Compound	Space group	Case	Method	Remark	Result
beta-Si3N4	P63/m	Cr on Si's site, charge +1, spin 1/2, about Cs symmetry, nucleus: Cr with 4 N at 1.77 to 1.79 Å, part of the defect and with the most spin	PBEsol on HSE06 geometries	-	N↑ − N↓ in the atom's Voronoi cell 0.970 electrons
molybdenum monocarbide	P-6m2, #187	γ-line for a rigid shift of 1/3[2-1-10] on the (01-11) plane	RPBE on r2SCAN geometries	not checked against measurements	γ_usf with in-plane atomic positions held fixed and relaxation along the plane normal 2769 mJ/m²
methylated amorphous SiO₂ with 2.8 Si-CH₃/nm² and 1.4 OH/nm² (model of SiOCH)	-	reaction O-H* + Mo(NMe2)4 → O-Mo(NMe2)3* + HNMe2 (Mo(NMe2)4 = tetrakis(dimethylamido)molybdenum), simulation cell cross-section 1.45 nm²	rev-vdW-DF2//r2SCAN+rVV10	not checked against measurements; one patch of a glass that a learned potential made; the slab may have a lower form	ΔE_rxn (separated reactants → separated products) -0.67 eV; ΔEr for non-interacting reactants going to non-interacting products, with the surface annealed -0.76 eV
Sc(Me-amd)Cp adsorbed on Al/Sc-terminated Al3Sc(111)	-	Me-amd: N,N'-dimethylacetamidinate	RPBE//rev-vdW-DF2	the same calculation in rev-vdW-DF2 missed its lab check	formation energy referenced to solid Sc and gas-phase CH₄, NH₃ and H₂ 8.86 eV
α-alumina	-	Al-site Rh (RhAl), N↑ − N↓ equivalent to 1 μB at q = -1 and 2 μB at q = -2	HISS	-	configuration-coordinate difference ΔQ between the q = -1 and q = -2 equilibrium geometries 2.00 amu^½ Å; largest shift in atomic position between the relaxed -1 and -2 charge states 0.16 angstrom
Ge(001)-(2×1) slab with the remaining surface sites passivated by hydrogen	-	band of the umbrella of GeH3 bonded to Ge (one mode per cell) at the reacting site before the step GeH3* → GeH* + H2(g) (at the two atoms of one dimer (Ge-GeH3 and Ge-H)), supercell cross-section 2.6 nm²	rev-vdW-DF2	-	harmonic vibrational wavenumber ν̃ 736 cm-1
bare CoSi2(111), ending in a Si-Co-Si trilayer	-	Hf atom (in Cl3Hf; bonded to 3 Cl, and to 4 Si and 3 Co of the surface) of reacted HfCl4 (split into Cl3Hf (on Co and Si) and Cl (on Co and Si)), coverage 0.91 per nm²	r2SCAN+rVV10	other products may be lower	min. Hf-Cl bond distance 2.33 angstrom; d_max(Hf–Cl) 2.51 angstrom; shortest Hf–Si_surf bond distance 2.68 angstrom; d_max(Hf–Si_surf) 3.05 angstrom; shortest Hf–Co_surf bond distance 2.93 angstrom; d_max(Hf–Co_surf) 3.14 angstrom
gaseous BCl3(AsH3)	-	name: (arsine)trichloroboron	PBE0-D3(BJ)//ωB97X-D3(BJ)	not checked against measurements	ionisation energy (vertical) 10.06 eV; adiabatic EA (anion relaxes to weakly associated fragments) 1.74 eV; vertical detachment energy (VDE) of the anion as a loosely bound fragment complex 4.80 eV
bare C54-TiSi2(001)	-	reaction AcOH → C2H3O2* + H* (by C-H scission; AcOH = acetic acid), 1.57 nm² cell, gas at 10 Pa	transition-state theory on rev-vdW-DF2//r2SCAN+rVV10	this method missed its lab check on sticking probabilities; includes a rearrangement of the surface; the slab has a lower form; with estimated vibrations	lg(k/s⁻¹) for the reaction starting from the adsorbed state, 250 °C -1.3
initially clean Ag(111) after adsorption of 10.4 Cl atoms per nm²	-	removal of one surface atom as Ag(g), 0.86 nm^2 surface supercell	r2SCAN+rVV10	not checked against measurements; a rebuilt layer, which a real surface needn't reach; an upper bound	energy required for removal at the least strongly held site found, any ligands being taken from the surface 3.31 eV
a single Ru adatom on Cu(111) with Ni in a quarter of its top layer	-	-	RPBE	the same calculation in r2SCAN+rVV10 missed its lab check on metal adatoms; the added element's arrangement is assumed	adsorption energy relative to the free atom (negative = bound) -3.181 eV
ferroelectric lithium tantalate	R3c, #161	O-site N (NO)	HSE06	a further charge may be stable; not checked against measurements	most positive stable charge 5 e; lowest thermodynamically stable charge state -1 e
the reactant complex of the gas-phase reaction Hf(CH3O)(MeCp)2(CH3) + SiH3NHSiH3 → Hf(N(SiH3)2)(MeCp)2(CH3) + CH3OH	-	singlet; second reactant: a molecular model of an imide bridge; surface modeled: silicon nitride	ωB97X-D3(BJ)	-	d(Hf–O) for the bond broken by the reaction 1.99 angstrom; bond order (Mayer) of the Hf–O bond broken on going from reactants to products 0.87; d(H–N) for the bond broken by the reaction 1.02 angstrom; bond order (Mayer) of the H–N bond broken on going from reactants to products 0.88; d(Hf–N) for the bond formed by the reaction 4.26 angstrom; Mayer bond order of the Hf–N bond formed in the reaction 0.00
an N vacancy near the interface of Si2N2O on Si(001)	-	4.6 Å into the amorphous Si2N2O from interface 2, at a site bonded to 3 Si	HISS	one site in one model; shallow levels aren't counted	defect charge stable across the Si bandgap 1 e
gaseous SiF4(py)⁻	-	doublet, anion of: tetrafluoro(pyridine)silicon	ωB97X-D3(BJ)	-	shortest centre–ligand Si–F bond distance 1.635 angstrom; max. central atom-ligand distance d(Si-F) 1.675 angstrom; Si–N interatomic distance 1.812 angstrom; narrowest F–Si–F angle 89 °; widest angle at silicon between two Si–F bonds 177 °; smallest ∠(F–Si–N) 91 °
c-indium oxide	-	O-site N (NO), charge +3, spin 1, about C1 symmetry, nucleus: In with 5 O at 2.06 to 2.37 Å and 1 N at 2.32 Å, 2.32 Å from the atom with the most spin	PBEsol on HSE06 geometries	-	e²Qq/h of ¹¹⁵In 468 MHz; N↑ − N↓ in the atom's Voronoi cell 0.020 electrons
HZO	Pc, #7	Hf-site W (WHf), N↑ − N↓ equivalent to 1 μB at q = -3 and 0 μB at q = -4	HSE06 + one-dimensional multiphonon theory	the repulsion is overstated; such values missed their lab check badly, and real capture can be far faster	direct multiphonon electron capture cross-section at room temperature, charge state -3 3e-22 cm²; direct multiphonon electron capture cross-section at 450 K, charge state -3 8.4e-21 cm²; electron trapping coefficient at room temperature via direct multiphonon emission, trap charge state -3 prior to capture 2.6e-15 cm³/s; thermal activation energy of σn near 300 K, electron capture at q = -3 0.24 eV
amorphous In-Ga-Zn oxide (In:Ga:Zn = 2:1:1)	-	O atom (bonded to 3 In and 1 Ga; to 2 In and 1 Ga without the defect; 3.02 Å from the defect) at interstitial H (charge -1; as a hydroxyl; nearest metals In at 2.8 Å, In at 2.8 Å, In at 2.9 Å, In at 3.0 Å and In at 3.1 Å)	HSE06 on r2SCAN geometries	such values missed their lab check; a learned potential made the glass; it may ionize in a larger cell; metals trap two of the electrons, and in HSE06 such forms are almost never as stable as charge +1; includes a lasting rearrangement of the glass	¹⁷O quadrupole coupling constant (C_Q) -3.91 MHz
wurtzite CoO(0001) with 5.7 bridging OH per nm² (a model of cobalt's native oxide)	-	tricarbonyl(trimethylenemethane)ruthenium adsorbed on a full inhibitor layer of acetic acid (bound by AcOH + OH* → C2H3O2* + H2O; 5.7 per nm²), 1.40 nm² cell	HSE06-D3(BJ)//r2SCAN+rVV10	not checked against measurements	non-dissociative adsorption energy (negative if bound) -0.43 eV
CpH adsorbed on Ru(0001)	-	-	rev-vdW-DF2	this method missed its lab check	adsorption energy, with more negative values meaning stronger binding -2.37 eV; reaction energy of formation from gaseous CH₄ and gaseous H₂ 3.63 eV
bare GaAs(110)	-	recoil ejection of As from the surface, kick along the outward normal to the As atom, which has 3 As-Ga bonds to the surface and is outermost, 1.35 nm² cell at 0 K, one trajectory after a recoil of 7.916 eV	r2SCAN molecular dynamics	-	max. As restoring force 3.70 eV/Å; outward z-displacement of As at max. force 1.20 angstrom; polar ejection angle θ as the As clears the surface 56 °; kinetic energy of the outgoing arsenic atom transverse to the surface normal as it comes free 0.49 eV; total kinetic energy of the slab atoms at the moment the As comes clear 0.57 eV; largest substrate-atom displacement u_max at the instant the emitted As gets clear 0.92 angstrom
MnH(CO)₂⁻ + CO channel of dissociative attachment to MnH(CO)₃ in the gas phase	-	-	B2GP-PLYP-D3(BJ)//ωB97X-D3(BJ)	not checked against measurements; a ground state's spin is unsure; spin-contaminated	thermochemical reaction threshold ΔE(0 K) 0.14 eV
surface-hydroxylated m-HfO₂(-111) (2.3 OH_t and 2.3 OH_br per nm²)	-	F atom (bonded to W; F-W 1.86 Å) of intact adsorbed WF6, coverage 0.76 × 10¹⁴ cm⁻²	PBEsol ΔSCF on r2SCAN+rVV10 geometries	its lab check passed, but had no case like this	fluorine 1s ionisation energy referred to the adsorbate-free surface's vacuum level after calibration against a single measured line 689.97 eV
niobium	Im-3m, #229	W diffusing by the vacancy mechanism, replacing niobium, with a niobium-site vacancy as its partner	optB86b-vdW on r2SCAN geometries	not checked against measurements	3D migration barrier 1.38 eV; energy of the highest solute–vacancy exchange transition state above the lowest-energy solute–vacancy pair 1.38 eV; vacancy–solute binding energy, positive for attraction 0.08 eV